Computed values

Q: What does HSE give for a Ga DB (3 N back-bonds) with Si on the Ga site, Si$_3$N$_4$ on polar Al$_{0.25}$Ga$_{0.75}$N, near-interface (site in Al$_{0.25}$Ga$_{0.75}$N, distance to interface 1 = 0.6 Å, Al$_{0.25}$Ga$_{0.75}$N(0001) metal face next to Si$_3$N$_4$) (remark: one site in one model; this method missed its lab check)?
A: The isotropic Si-29 hyperfine coupling of the atom with the most spin (charge state +1) is -690.9 MHz.

Q: What does HSE give for a regular Si-Si bond with added O near the interface of SiO2 on relaxed Si0.25Ge0.75(001) (0.7 Å into the Si0.25Ge0.75 from interface 2) (remark: one site in one model; its rebonding leaves an atom further out short of a bond; this method missed its lab check)?
A: The isotropic Si-29 hyperfine coupling of the atom with the most spin (charge state -1) is -483.7 MHz.

Q: What does HSE give for a Si dangling bond (backed by three N) near the interface of Si3N4 on GaN(1-100) (4.5 Å into the amorphous Si3N4 from interface 1) (remark: one site in one model; this method missed its lab check)?
A: The isotropic Si-29 hyperfine coupling of the atom with the most spin (charge state 0) is -781.1 MHz.